formula & system & method & remark & Arrhenius activation energy of molecular desorption at 400 °C [eV] & base-10 logarithm of the Arrhenius A factor for non-dissociative desorption in s⁻¹ at 400 °C & log10 of the molecular desorption rate constant in s⁻¹ at 250 °C & log10 of the molecular desorption rate constant in s⁻¹ at 400 °C & log10 of the molecular desorption rate constant in s⁻¹ at 550 °C \\
\hline
clean (110) surface of tungsten & MoCl5 adsorbed on a full inhibitor layer of octylphosphonic acid (bound by OctPO3H2 → PC8H18O3* + ½ H2; 5.4 per nm²), less one molecule per cell,, 1.48 nm² cell & transition-state theory on r²SCAN+rVV10 & not checked against measurements; the adsorbed precursor is ionized, so this holds only at about one per cell; the reference layer relaxed to a lower form; with estimated vibrations & 1.47 & 16.8 & 2.7 & 5.9 & 7.8 \\